First-principles data

Within ωB97M(2)//PBE0-D3(BJ), the gas-phase reaction BiCl3 + NH3 → BiCl2(NH2) + HCl (remark: not checked against measurements) is found to have a reaction enthalpy at 298 K of 77.2 kJ/mol. the gas-phase reaction cyclo[C(CH(CH3)2)CH2CH2CH(CH3)CH2CH] → cyclo[C(CH(CH3)2)CH2CH2CH(CH3)CHCH] + H was studied in optB88-vdW//PBE0-D3(BJ) (remark: not checked against measurements), where its reaction enthalpy at 298 K equals 334.4 kJ/mol. the gas-phase reaction CH3CH(CH3)NH2 → CH3CHNH2 + CH3 was studied in r2SCAN+rVV10//PBE0-D3(BJ), where its reaction enthalpy at 298 K equals 309.9 kJ/mol. Within CCSD(T)//ωB97X-D3(BJ), the protolytic elimination of HCl from AlCl₃ + H₂O₂ to form Al(OOH)Cl₂ in the gas phase is found to have a reaction enthalpy at 298 K of -3.1 kJ/mol. the abstraction Zn(C₂H₅)₂(g) + Cl(g) → Zn(C₂H₄)(C₂H₅)(g) + HCl(g) was studied in PW6B95-D3(BJ)//ωB97X-D3(BJ), where its reaction enthalpy at 298 K equals -47.0 kJ/mol. Within CCSD(T)//PBE0-D3(BJ), the gas-phase reaction GeMe3(NEtMe) → GeMe3(NHMe) + C2H4 (remark: not checked against measurements) is found to have a reaction enthalpy at 298 K of 74.5 kJ/mol. the gas-phase oxidative addition Ru(CH3)Cp(CO) + Si2H6 → Ru(SiH3)2(CH3)Cp(CO) was studied in PW6B95-D3(BJ)//ωB97X-D3(BJ) (remark: the same calculation in ωB97M-V missed its lab check on transition metals' reaction enthalpies), where its reaction enthalpy at 298 K equals -179.0 kJ/mol. the gas-phase reaction VBr4 + H2O → VBr3(OH) + HBr was studied in CCSD(T)//PBE0-D3(BJ) (remark: not checked against measurements), where its reaction enthalpy at 298 K equals 15.7 kJ/mol.